Calculated properties

Within r2SCAN+rVV10, Cs4HF3 [Pm-3m] is found to have a per-atom electron population of the occupied Cs(5p) states of 5.9, a DOS-weighted average of E − E_VBM over occupied Cs 5p states of -8.57 eV, a per-atom electron population of the occupied H(1s) states of 1.6, a DOS-weighted average of E − E_VBM over occupied H 1s states of -0.94 eV, a per-atom electron population of the occupied F(2p) states of 5.8 and a DOS-weighted average of E − E_VBM over occupied F 2p states of -3.67 eV.

Within r2SCAN+rVV10, LiIn2GaI4 [P2/m] is found to have a per-atom electron population of the occupied I(5p) states of 5.3 and a DOS-weighted average of E − E_VBM over occupied I 5p states of -3.22 eV.

HfTi2Au6 [C2/m, #12] was studied in r²SCAN, where its per-atom electron population of the occupied Hf(5d) states equals 3.1, its centroid of the occupied Hf 5d PDOS (EF = 0) equals -3.53 eV, its per-atom electron population of the occupied Ti(3d) states equals 2.9, its centroid of the occupied Ti 3d PDOS (EF = 0) equals -1.91 eV, its per-atom electron population of the occupied Au(5d) states equals 9.6 and its centroid of the occupied Au 5d PDOS (EF = 0) equals -5.33 eV.

Y2Ir3CuSi4 [P-4m2, #115] was studied in r²SCAN, where its per-atom electron population of the occupied Si(3p) states equals 2.9 and its centroid of the occupied Si 3p PDOS (EF = 0) equals -4.08 eV.

TlYI4 [C2/m, #12] was studied in r2SCAN+rVV10, where its per-atom electron population of the occupied Tl(6s) states equals 2.0, its DOS-weighted average of E − E_VBM over occupied Tl 6s states equals -4.13 eV, its per-atom electron population of the occupied Tl(6p) states equals 0.9, its per-atom electron population of the occupied Y(4d) states equals 1.8, its per-atom electron population of the occupied I(5p) states equals 5.3 and its DOS-weighted average of E − E_VBM over occupied I 5p states equals -1.98 eV.

SrBiCuOSe2 [P21/m, #11] was studied in r²SCAN, where its per-atom electron population of the occupied Bi(6s) states equals 1.8, its DOS-weighted average of E − E_VBM over occupied Bi 6s states equals -10.33 eV, its per-atom electron population of the occupied Bi(6p) states equals 1.9, its DOS-weighted average of E − E_VBM over occupied Bi 6p states equals -4.16 eV, its per-atom electron population of the occupied Cu(3d) states equals 9.8 and its DOS-weighted average of E − E_VBM over occupied Cu 3d states equals -1.69 eV.

Within r²SCAN, ZrNiAuAl [P63mc] is found to have a per-atom electron population of the occupied Al(3p) states of 2.6 and a centroid of the occupied Al 3p PDOS (EF = 0) of -3.34 eV.

Within r²SCAN, Pd6BeSb2 [P-62m, #189] is found to have a per-atom electron population of the occupied Pd(4d) states of 9.3, a centroid of the occupied Pd 4d PDOS (EF = 0) of -3.09 eV, a per-atom electron population of the occupied Sb(5s) states of 1.6, a centroid of the occupied Sb 5s PDOS (EF = 0) of -10.24 eV, a per-atom electron population of the occupied Sb(5p) states of 3.2 and a centroid of the occupied Sb 5p PDOS (EF = 0) of -4.44 eV.

Y2MnAgC [P4/mmm, #123] was studied in r²SCAN, where its per-atom electron population of the occupied C(2p) states equals 3.5 and its centroid of the occupied C 2p PDOS (EF = 0) equals -2.76 eV.

C8H8Cl4N4Zn [Cmcm, #63] was studied in r2SCAN+rVV10, where its per-atom electron population of the occupied H(1s) states equals 0.6, its DOS-weighted average of E − E_VBM over occupied H 1s states equals -7.40 eV, its per-atom electron population of the occupied Cl(3p) states equals 5.7 and its DOS-weighted average of E − E_VBM over occupied Cl 3p states equals -1.24 eV.

Fe14IrGa [Cmmm, #65] was studied in r²SCAN, where its per-atom electron population of the occupied Ga(4p) states equals 2.9 and its centroid of the occupied Ga 4p PDOS (EF = 0) equals -4.12 eV.

Within r²SCAN, Sc2ZrPtO [P4/mmm, #123] is found to have a per-atom electron population of the occupied Sc(3d) states of 1.8, a centroid of the occupied Sc 3d PDOS (EF = 0) of -2.12 eV, a per-atom electron population of the occupied Zr(4d) states of 3.0, a centroid of the occupied Zr 4d PDOS (EF = 0) of -2.13 eV, a per-atom electron population of the occupied Pt(5d) states of 8.9 and a centroid of the occupied Pt 5d PDOS (EF = 0) of -3.30 eV.

Within r2SCAN+rVV10, Sn3SbSe6 [P21/m, #11] is found to have a per-atom electron population of the occupied Se(4p) states of 4.4 and a centroid of the occupied Se 4p PDOS (EF = 0) of -3.14 eV.

Ta5Si3B [P63/mcm, #193] was studied in r²SCAN, where its per-atom electron population of the occupied Ta(5d) states equals 4.2, its centroid of the occupied Ta 5d PDOS (EF = 0) equals -3.34 eV, its per-atom electron population of the occupied Si(3p) states equals 2.9, its centroid of the occupied Si 3p PDOS (EF = 0) equals -4.33 eV, its per-atom electron population of the occupied B(2p) states equals 2.5 and its centroid of the occupied B 2p PDOS (EF = 0) equals -4.04 eV.

Within r²SCAN, AcP3O9 [C2221] is found to have a per-atom electron population of the occupied Ac(6d) states of 1.0, a DOS-weighted average of E − E_VBM over occupied Ac 6d states of -3.52 eV, a per-atom electron population of the occupied Ac(5f) states of 0.4, a DOS-weighted average of E − E_VBM over occupied Ac 5f states of -2.62 eV, a per-atom electron population of the occupied P(3p) states of 1.1 and a DOS-weighted average of E − E_VBM over occupied P 3p states of -5.76 eV.

C15H15BrO3 [P21, #4] was studied in r2SCAN+rVV10, where its per-atom electron population of the occupied Br(4p) states equals 5.0 and its DOS-weighted average of E − E_VBM over occupied Br 4p states equals -3.03 eV.

Fr2TlSbBr6 [Fm-3m] was studied in r2SCAN+rVV10, where its per-atom electron population of the occupied Br(4p) states equals 5.5 and its DOS-weighted average of E − E_VBM over occupied Br 4p states equals -3.29 eV.

Within r2SCAN+rVV10, Rb2SiTe2Se [C2/m, #12] is found to have a per-atom electron population of the occupied Rb(4p) states of 6.0, a DOS-weighted average of E − E_VBM over occupied Rb 4p states of -10.80 eV, a per-atom electron population of the occupied Si(3p) states of 2.4, a per-atom electron population of the occupied Te(5s) states of 1.8, a DOS-weighted average of E − E_VBM over occupied Te 5s states of -9.87 eV and a per-atom electron population of the occupied Te(5p) states of 4.8.

Within r²SCAN, LiBa4Y2Cu5O14 [Fmm2, #42] is found to have a per-atom electron population of the occupied O(2p) states of 5.1 and a centroid of the occupied O 2p PDOS (EF = 0) of -2.49 eV.

RbCaPO4 [P21/m] was studied in r²SCAN, where its per-atom electron population of the occupied Rb(4p) states equals 6.0, its DOS-weighted average of E − E_VBM over occupied Rb 4p states equals -8.65 eV, its per-atom electron population of the occupied P(3p) states equals 1.1, its DOS-weighted average of E − E_VBM over occupied P 3p states equals -4.34 eV, its per-atom electron population of the occupied O(2p) states equals 5.1 and its DOS-weighted average of E − E_VBM over occupied O 2p states equals -2.06 eV.

Within r²SCAN, Ce3PrPm2N6 [C2/m, #12] is found to have a per-atom electron population of the occupied Ce(5d) states of 1.6, a centroid of the occupied Ce 5d PDOS (EF = 0) of -2.91 eV, a per-atom electron population of the occupied Ce(4f) states of 1.0, a centroid of the occupied Ce 4f PDOS (EF = 0) of -1.13 eV, a per-atom electron population of the occupied Pr(5d) states of 1.6 and a centroid of the occupied Pr 5d PDOS (EF = 0) of -2.62 eV.

Pd3V2S8 [Pbam] was studied in r²SCAN, where its per-atom electron population of the occupied Pd(4d) states equals 8.7, its DOS-weighted average of E − E_VBM over occupied Pd 4d states equals -3.39 eV, its per-atom electron population of the occupied V(3d) states equals 3.8, its DOS-weighted average of E − E_VBM over occupied V 3d states equals -2.53 eV, its per-atom electron population of the occupied S(3p) states equals 4.4 and its DOS-weighted average of E − E_VBM over occupied S 3p states equals -3.19 eV.

Within r2SCAN+rVV10, La6Sb2TeS3 [C2/m, #12] is found to have a per-atom electron population of the occupied La(5d) states of 2.1, a per-atom electron population of the occupied La(4f) states of 0.2, a centroid of the occupied La 4f PDOS (EF = 0) of -2.15 eV, a per-atom electron population of the occupied Sb(5s) states of 1.5, a centroid of the occupied Sb 5s PDOS (EF = 0) of -9.11 eV and a per-atom electron population of the occupied Sb(5p) states of 3.7.

Within r²SCAN, TlAg2AuF8 [P-1, #2] is found to have a per-atom electron population of the occupied Tl(6s) states of 0.7, a DOS-weighted average of E − E_VBM over occupied Tl 6s states of -6.39 eV, a per-atom electron population of the occupied Tl(6p) states of 0.5, a DOS-weighted average of E − E_VBM over occupied Tl 6p states of -4.36 eV, a per-atom electron population of the occupied Ag(4d) states of 9.9 and a DOS-weighted average of E − E_VBM over occupied Ag 4d states of -0.67 eV.